formula & space group & case & functional & result \\
\hline
CsPbClI2 & Pmmm & at 3 GPa & WC & average volume per atom 36.9 Å3/atom \\
Rb4GeS4 & P-43m & - & GGA-PBEsol & cell parameter a 6.563 Å; mass density 3.188 g/cm3; mean nearest-neighbour (NN) spacing 2.692 Å; minimum first-shell coordination distance d_min of Ge 2.246 Å; maximum first-shell bond length around germanium 2.246 Å \\
W2MoS9 & Cmmm & 1 GPa & GGA-PBEsol & cell parameter a 8.991 Å; length of lattice vector b 15.56 Å; unit-cell parameter c 4.617 Å; mass density 3.867 g/cm3; mean nearest-neighbour (NN) spacing 2.312 Å; minimum first-shell coordination distance d_min of W 2.309 Å \\
ordered Mg0.5Hg0.5S & R3m & - & r2SCAN meta-GGA & E_f -0.91 eV atom⁻¹ \\